crystal & symmetry & case & method & remark & result \\
\hline
LaNi3Cu2 & P6/mmm & - & HISS+SOC & - & cell volume per atom 15 Å³ per atom \\
Cs3KI4 & Cmmm & - & SOGGA11-X & - & cell volume per atom 55 Å³ per atom \\
CaSnS$_{2}$ & P2$_{1}$/m, #11 & fixed SrSnS$_{2}$ cell & DFT (r2SCAN) & - & calculated E$_{g}$ (direct) 0.976 eV \\
W$_{4}$SiGe$_{7}$ & Imm2, #44 & - & vdW-DF3-opt1 & - & cell volume per atom 15 Å³ per atom \\
Sr$_{2}$HfZrO$_{6}$ & I4/m, #87 & - & r2SCAN+D3(BJ)-ATM & - & one-third of the trace of the high-frequency dielectric tensor 4.167; zero-frequency electronic refractive index (directional average) 2.041; birefringence (n$_{e}$ − n$_{o}$) 0.027 \\
SbAlB$_{2}$P$_{4}$ & Pm, #6 & - & r2SCAN+SOC & - & calculated band gap E$_{g}$ 0.0 eV \\
In$_{2}$Ga$_{2}$AlN$_{5}$ & R3m, #160 & - & hybrid DFT (HSE06) & - & calculated E$_{g}$ (direct) 1.606 eV \\
Mg$_{2}$InGa$_{3}$O$_{8}$ & R$\bar{3}$m, #166 & - & DSH & - & calculated E$_{g}$ (direct) 5.968 eV \\
ScNiCuZn & F$\bar{4}$3m, #216 & - & BEEF-vdW & - & density of electronic states g(E) within roughly 0.2 eV on either side of the Fermi level 0.632 states/eV per atom; average Fermi velocity 5.119 10⁵ m/s \\
YWF$_{6}$ & Fm$\bar{3}$m, #225 & - & hybrid DFT (HSE06) & doubtful: the result may have an error that comes from the set-up or the analysis & frequency of the lowest Γ-point optical mode (negative values denote imaginary frequencies) -1477 cm^-1 \\
D022 TaPd3 & I4/mmm & - & N12 & - & density of electronic states g(E) within roughly 0.2 eV on either side of the Fermi level 0.380 states/eV per atom; average Fermi velocity 5.125 10⁵ m/s \\
CuAg$_{2}$SnSe$_{4}$ & I$\bar{4}$, #82 & - & PET-OMat-S (machine-learned potential) & - & frequency of the lowest Γ-point optical mode (negative values denote imaginary frequencies) 38.80 cm^-1 \\